1. CaCoNiSi2 (space group Imma): DFT (r2SCAN) density of states within about 0.4 eV of the Fermi level 0.561 states/eV per atom, energy relative to the I-4m2 order -11.92 meV/atom
2. Hf6MoCo5 (space group Immm), in the Ti6MoCo5 lattice: DFT (r2SCAN) mean distance to the nearest neighbour 2.580 Å, mean distance from the Hf site to its 14 nearest neighbours 2.784 Å
3. ordered Mg0.25Zn0.75Se (space group P-4m2): BLYP volume 25.2 Å³/atom
4. PbRuO3 (space group P21/m), at 8 GPa: MACE-MPA-0+D3(BJ) (machine-learned potential) volume 12.3 Å³/atom
5. Ca2Pd3AgSn4 (space group P-4m2): MACE-MPA-0 (machine-learned potential) bulk modulus 66 GPa
6. Cr2PdS6 (space group P-31m), P = 2 GPa: vdW-DF2 net moment 0.50 μB/atom
7. Ir4Mg3Si (space group I4/mmm), in the Ir4Zn3Si lattice: DFT (r2SCAN) mean distance to the nearest neighbour 2.560 Å, mean distance from the Mg site to its first shell of neighbours 2.726 Å
8. TaNb5Mo6 (space group Immm), -3% (100) biaxial strain: DFT (PBEsol) density of states within about 0.4 eV of the Fermi level 0.648 states/eV per atom, energy relative to the unstrained cell 33.88 meV/atom, mean in-plane stress, positive in tension -11.44 GPa